First-principles data

Compound & Space group & Case & Method & Remark & Result \\
\hline
Sn3WO6 & P21/m & - & r2SCAN with the gap of HSE06, with independent particles & - & extinction coefficient κ of the film at a wavelength of 193 nm 1.12; refractive index n of the film at 193 nm 2.32 \\
FeF$_4$ & R-3c & temperature: 300 & Boltzmann equation in r2SCAN+U & without scattering by spins & average lattice thermal conductivity at 300 K (r2SCAN+U) 2.23 W/mK; smallest principal value of the lattice thermal conductivity tensor at 300 K from the Boltzmann transport equation with r²SCAN+U 1.92 W/mK; ratio of κ$_{ph}$ along the most conductive direction to that along the least conductive (300 K, Boltzmann equation, r²SCAN+U) 1.48 \\
NF$_3$ & Fd-3 & - & r2SCAN+rVV10 & - & heat of formation -0.6 eV/atom \\
GeSiO(PO$_4$)$_2$ & P1 & - & r²SCAN & - & heat of formation -2.4 eV/atom \\
Lu$_3$Ga$_2$Al$_3$O$_{12}$ garnet & - & - & r²SCAN & - & mean atomic volume 11 Å^3/atom \\
Ca3InO2 & P63/mmc & - & r²SCAN & - & bulk modulus K 73 GPa \\
V$_6$O$_{13}$ & Fmmm & - & r2SCAN+DMFT at 600 K & - & relative change in resistivity for a tenfold reduction in the assumed scattering rate 26 %; electronic thermal conductivity κ$_e$ in the paramagnetic state at 600 K from DMFT 2.9 W/mK \\
Cu2DyBS4 & P3121 & - & HSE & 4f levels left out & computed band gap 2.0 eV \\